Simulation summary

[DFT-PBEsol] Pt4MgCa (space group F-43m, #216): DOS within ~0.2 eV of EF = 0.817 states/eV per atom
[WC] LaZnGe (space group P63/mmc): DOS within ~0.2 eV of EF = 0.736 states/eV per atom, Voigt–Reuss–Hill shear modulus = 58.82 GPa, Young's modulus (Voigt–Reuss–Hill average) = 142.0 GPa, C11 = 176.3 GPa, C12 = 45.29 GPa, C13 = 46.66 GPa
[rMS-RPBEl] TaIrCoZn (space group F-43m): DOS within ~0.2 eV of EF = 0.301 states/eV per atom, average Fermi velocity = 4.170 10⁵ m/s, spin polarization near the Fermi level = 90.64 %, maximum atom-resolved spin moment = 1.208 μ_B
[DFT (r2SCAN)] Al2Cr3C2 (space group Cmmm, #65) (remark: not the ground state): DOS within ~0.2 eV of EF = 0.508 states/eV per atom, spin polarization near the Fermi level = 4.38 %, maximum atom-resolved spin moment = 2.640 μ_B